Ca3ZnF8 [Cmmm]; AM05; lowest zone-center optical phonon frequency (negative if imaginary) -104.6 cm⁻¹
tetragonal AlIn2GaAs4 [P-42m, #111], uniaxial strain ε = -0.8% along [001]; PBEsol; lowest zone-center optical phonon frequency (negative if imaginary) 49.25 cm⁻¹
tetragonal ordered Sc0.6In0.4N [I4/mmm, #139], +1% equibiaxial strain in (001); r²SCAN+D3(BJ); lowest zone-center optical phonon frequency (negative if imaginary) 111.4 cm⁻¹
rhombohedral ordered Si0.5Ge0.5 [R-3m, #166]; Tersoff (force field); lowest zone-center optical phonon frequency (negative if imaginary) 142.7 cm⁻¹
trigonal PbBrI [P3m1, #156], ε_biax = +1.6% in the (0001) plane, all other strains zero; LDA; lowest zone-center optical phonon frequency (negative if imaginary) 74.18 cm⁻¹
rhombohedral ScTaC2 [R-3m, #166], +1.6% equibiaxial strain in (0001); PBEsol; lowest zone-center optical phonon frequency (negative if imaginary) 185.8 cm⁻¹
W2MoO9 [P-3m1]; PBEsol; lowest zone-center optical phonon frequency (negative if imaginary) -315.2 cm⁻¹
cubic CdZnIn4O8 [F-43m, #216]; MACE-MPA-0+D3(BJ) (machine-learned potential); lowest zone-center optical phonon frequency (negative if imaginary) 74.23 cm⁻¹
ZnTe, +1% equibiaxial strain in (001); bond-order (force field); lowest zone-center optical phonon frequency (negative if imaginary) 237.9 cm⁻¹
wurtzite InSb, +2% equibiaxial strain in (0001); PBEsol; lowest zone-center optical phonon frequency (negative if imaginary) 27.94 cm⁻¹
trigonal Al2NP [P3m1, #156]; r2SCAN; lowest zone-center optical phonon frequency (negative if imaginary) 160.3 cm⁻¹
trigonal ordered Sc0.5Ga0.5N [P3m1, #156], in the unit cell of InGaN2; PET-OMAD-S (machine-learned potential); lowest zone-center optical phonon frequency (negative if imaginary) 134.4 cm⁻¹
rhombohedral Y2Se3 [R-3m, #166]; LDA; lowest zone-center optical phonon frequency (negative if imaginary) 58.30 cm⁻¹
rock-salt AgCl [Fm-3m, #225], strained +3% in shear between [001] and [110]; PBEsol; lowest zone-center optical phonon frequency (negative if imaginary) 112.0 cm⁻¹; mean high-frequency relative permittivity 5.474; n_∞ (orientational average) 2.340 [observed: unstrained AgCl (Fm-3m): electronic permittivity = 3.9; unstrained AgCl (chlorargyrite, Fm-3m): refractive index = 2.071 (at 589 nm)]
rhombohedral ScIn2AlO6 [R3, #146]; MACE-MPA-0 (machine-learned potential); lowest zone-center optical phonon frequency (negative if imaginary) 133.1 cm⁻¹
rhombohedral MgCdSSe [R3m, #160]; PBEsol; lowest zone-center optical phonon frequency (negative if imaginary) 46.03 cm⁻¹; mean high-frequency relative permittivity 5.475; n_∞ (orientational average) 2.340
trigonal InAuSb2 [P3m1, #156]; PET-OMat-S (machine-learned potential); lowest zone-center optical phonon frequency (negative if imaginary) 38.24 cm⁻¹
ZnO; PBE; lowest zone-center optical phonon frequency (negative if imaginary) 91.67 cm⁻¹
tetragonal HfTiZr2O8 [I-42m, #121], +0.75% equibiaxial strain in (110); PBE; lowest zone-center optical phonon frequency (negative if imaginary) 90.04 cm⁻¹; mean high-frequency relative permittivity 5.573; n_∞ (orientational average) 2.361
tetragonal B3P2As [I-4m2, #119]; r2SCAN; lowest zone-center optical phonon frequency (negative if imaginary) 220.8 cm⁻¹
AgFeOSe [R3m]; PET-OMat-S (machine-learned potential); lowest zone-center optical phonon frequency (negative if imaginary) 26.48 cm⁻¹
C15 ZrMo2, +1.6% equibiaxial strain in (001); PBEsol; lowest zone-center optical phonon frequency (negative if imaginary) 163.2 cm⁻¹
orthorhombic VWC2 [Pmm2, #25]; PBEsol; lowest zone-center optical phonon frequency (negative if imaginary) 211.5 cm⁻¹
trigonal ScAl2N3 [P3m1, #156], -1% equibiaxial strain in (0001); PBEsol; lowest zone-center optical phonon frequency (negative if imaginary) 111.2 cm⁻¹; mean high-frequency relative permittivity 5.635
Cd2SSe [P-4m2]; PBEsol; lowest zone-center optical phonon frequency (negative if imaginary) 48.24 cm⁻¹
CdI2, free-standing 2D crystal, biaxial in-plane strain ε = +4%; vdW-DF2; lowest zone-center optical phonon frequency (negative if imaginary) 43.91 cm⁻¹
tetragonal BaCaF2Cl2 [P4mm, #99], uniaxial strain ε = +1.6% along [001]; LDA; lowest zone-center optical phonon frequency (negative if imaginary) 106.3 cm⁻¹; mean high-frequency relative permittivity 3.224; n_∞ (orientational average) 1.796; n_e − n_o -0.025
Ca2H3AsO6 [P-62m]; PBEsol (remark: doubtful: two programs disagree under PBEsol); lowest zone-center optical phonon frequency (negative if imaginary) -109.0 cm⁻¹; mean high-frequency relative permittivity 4.548; n_∞ (orientational average) 2.133
WMoSTe3 [P3m1], +2.4% uniaxial strain along [1-100]; rev-vdW-DF2; lowest zone-center optical phonon frequency (negative if imaginary) 22.61 cm⁻¹
InGa2AlS6 [R3]; MACE-MPA-0 (machine-learned potential); lowest zone-center optical phonon frequency (negative if imaginary) 62.66 cm⁻¹
TiAl2NbCo8 [R3m]; MACE-MPA-0 (machine-learned potential); lowest zone-center optical phonon frequency (negative if imaginary) 12.65 cm⁻¹
hexagonal Ag2O [P-3m1], +4.5% biaxial strain in the (0001) plane; PBEsol; lowest zone-center optical phonon frequency (negative if imaginary) 136.4 cm⁻¹